## amorphous SiO2 with 4.1 F per nm², ligand transfer F* + CCl4 → Cl* + CFCl3, which hands Cl to a top Si atom (originally bonded to 3 O and 1 F), 1.45 nm² cell
r2SCAN+rVV10 results
remark: one patch of a glass that a learned potential made; the saddle covers only part of the step; the saddle may be that of another motion; the surface is metastable, as it has a lower form
Cl-Si separation at the saddle point (bond formed in the reaction): 2.11 Å
C-F separation at the saddle point (bond formed in the reaction): 3.15 Å
interatomic C-Cl distance in the activated complex (bond cleaved by the reaction): 3.47 Å
interatomic F-Si distance in the activated complex (bond cleaved by the reaction): 1.71 Å
ν_imag of the transition state (lower bound): 63 cm^-1

## clean (010)-oriented NiSi surface (Pnma convention, b shorter than a and c), O atom (bonded to C, and to Si of the surface) of intact adsorbed Cr(CO)6, adsorbed at an areal density of 0.89/nm²
r2SCAN+rVV10 results
remark: the thin slab distorts; the surface is metastable, as it has a lower form; at best metastable, as a reacted form is lower
d(O–C): 1.37 Å
oxygen–silicon bond distance to the surface: 1.68 Å
vertical distance above the highest heavy atom of the adsorbate-free surface: 1.4 Å

## 4H-SiC (space group #186), Nb substituting for Si (Nb(Si)), 4H polytype, charge -1, spin 1, on the quasi-cubic site of Si, about C3v symmetry, nucleus: Si with 4 C at 1.88 to 1.90 Å, 4.52 Å from the atom with the most spin, mean of 3 alike
PBEsol on HSE06 geometries results
remark: the isotropic part lacks core polarization
isotropic HFCC of ²⁹Si: -3.57 MHz
axial component b of the ²⁹Si hyperfine tensor (A∥ = a + 2b): -0.10 MHz

## NH3* dissociation to NH2* + H* on PF3/Ir(111) with 2.9 PF3 species/nm², 1.03 nm² surface supercell
r2SCAN+rVV10//rev-vdW-DF2 results
remark: not checked against measurements
reaction energy for separately adsorbed reactants and products: 0.35 eV

## bare rutile GeO2(110), ordered monolayer of the carboxylic acid C13H26O2 (R-COOH → RCOO* + H*, R = dodecyl, H* on a surface anion), grafting density 4.2 molecules/nm², 3 per simulation cell
rev-vdW-DF2 results
remark: sensitive to the slab's thickness; protons moved, so the layer isn't quite the equation's product
number of gauche defects in the tails: 0 per cell
average number of bonds between adsorbate and surface, N_b: 1.33 per molecule
bond length ⟨r(O_mol–Ge_surf)⟩: 2.02 Å

## polar orthorhombic (Pca21) HfO2 with La on 6.25% of the cation sites and compensating vacancies on 1.56% of the O sites, (111) film at +3% biaxial strain, one quasi-random Hf30La2O63 cell, uniform polarization reversal with oxygen crossing the cation planes, through Pbcm
HSE06 on r2SCAN+rVV10 geometries results
remark: not checked against measurements
transition-state energy for polarization switching, relative to the initial polar state: 195.1 meV per formula unit

## baddeleyite-type HfO2, Lu–Sn defect pair (Lu(Hf)–Sn(Hf)), charge +1, spin 1, about C1 symmetry, nucleus: O with 3 Hf at 2.14 to 2.21 Å and 1 O at 2.26 Å, 4.52 Å from the atom with the most spin
DD-PBE0 on HSE06 geometries results
¹⁷O Fermi contact term: -25.8 MHz
uniaxial hyperfine constant b of the oxygen-17 nucleus (A∥ = a + 2b): -46.9 MHz
electric quadrupole interaction constant eQV_zz/h of O-17: -9.69 MHz
spin density integrated over the atom's Voronoi cell: 0.586 electrons

## Ru65Zr35 as a non-crystalline solid, melt-quenched, static structure
r2SCAN + Kubo-Greenwood on PBEsol geometries results
remark: this method missed its lab check on glasses; a learned potential made the glass
ρ(T → 0): 136 μΩ·cm

## MFM capacitor at 0 V (ferroelectric: Pca21 Hf0.5Zr0.5O2 (111), both electrodes: Ir (111)), 6 cation planes thick, ordered alloy, fcc Ir strained to fit the film, abrupt single-domain model, polarization counted from cubic fluorite, with 1/2 H added for each outermost cation at its top interface, polarized away from the top interface
TASK on r2SCAN+rVV10 geometries results
remark: the same calculation in HSE06 missed its lab check
n-type SBH (polarization away from the interface): 2.67 eV
φ_Bn at the interface where P points from the film into the electrode: 2.72 eV
hole barrier Φ_h at the interface with negative bound polarization charge: 2.64 eV
p-type Schottky barrier with polarisation pointing towards the interface: 2.59 eV

## Cu (space group Fm-3m), cleavage through a sheet of Cd on Cu sites in the (100) plane, 3.92 Cd per nm² or 1 per 4 primitive cells of the plane, neutral cell, cut between atomic planes 1.79 Å apart, with Cd on the relaxed surface after cleaving
DFT-r2SCAN results
net Bader charge of cadmium: 0.21 e
minimum Cd-Cu distance: 2.581 Å
height h_Cd above the highest host surface atom: 0.49 Å

## the gas-phase ligand exchange BBr3 + SiCl4 → BBr2Cl + SiBrCl3
ωB97X-D3(BJ) results
r_B–Cl (new bond in product 1): 1.73 Å
B-Cl Mayer BO (bond formed, product 1): 1.36
Hirshfeld partial charge on the B atom of the first product: 0.11 e
interatomic distance R(Si-Br) of the newly created bond in the second product: 2.18 Å
Mayer bond order of the second product's new silicon–bromine bond: 1.25
partial atomic charge of silicon in the second product (Hirshfeld method): 0.32 e

## the second transition state in the aqueous cleavage of the Si-Si bond of Si(OH)F-Si on an edge of a ten-atom cage cut from silicon and capped with H, as on a (100) face (a cluster model of silicon) by acid hydrolysis with H3O⁺, 3 further explicit waters, etchant at 1 mol/L, associative path; at this point: H transfer
ωB97M-V/SMD//B3LYP-D4 results
Wiberg bond index of the Si–Si bond to the leaving group: 0.79
IAO charge on the central Si atom: 1.26 e
leaving-silicon IAO charge: -0.12 e

## oxygen at the [1-10] tilt Σ3 (112) symmetric coincidence-site-lattice grain boundary in BCC Ta, minimum-energy interstitial configuration, one solute per 0.80 nm²
DFT-r2SCAN results
remark: this method missed its lab check
segregation energy relative to an interstitial site in bulk Ta (negative = favorable segregation): -0.32 eV

## free-standing ZrO2 slab (parent phase: tetragonal P42/nmc, orientation: (112), cation layers: 8), indexing cell: 3.6 × 3.6 × 5.2 Å, surface substitution: O → 2 F, count on each face: 1 per 37 Å² cell
r2SCAN on r2SCAN+rVV10 geometries results
remark: not checked against measurements; the bare film is only metastable; it may have no barrier to the lower form; only metastable
reaction energy ΔE_r of the pristine film with HF, releasing H2O, per O replaced by 2 F (negative if favourable): -3.114 eV

## zinc-blende GaAs, Sn–vacancy defect pair (Sn(Ga)–V(As)), most stable geometry for each charge state
DFT-r2SCAN results
defect relaxation volume in charge state +2 at E_F = E_VBM: 10.2 Å³
relaxation volume at charge +2, Fermi level at the bottom of the conduction band: 45.7 Å³
change in formation energy per unit tensile biaxial strain in the (001) plane for charge state +2 with the Fermi level at the valence band maximum: -53 meV/%
strain derivative of the defect formation energy for uniaxial stress along [110] (tensile strain positive), charge state +2, E_F at the VBM, minimum over defect orientations: -38 meV/%
formation energy change per unit tensile strain under [110] uniaxial stress, highest value over orientations, q = +2, E_F at the valence band maximum: -14 meV/%

## clean wz-ZnO(10-10) surface, Sn atom (in C6H18N3Sn; bonded to 3 N, and to 2 O of the surface) of the adsorbed product of the step Sn(NMe2)4 → Sn(NMe2)3* + NMe2*, adsorbed at an areal density of 0.75/nm²
r2SCAN ΔSCF on r2SCAN+rVV10 geometries results
remark: its lab check passed, but had no case like this; its calibration, in a metal, may not carry over; the product may have lower forms
Sn 3d5/2 core ionization energy (relative to the vacuum level of the surface with no adsorbate, calibrated using one experimental peak): 492.11 eV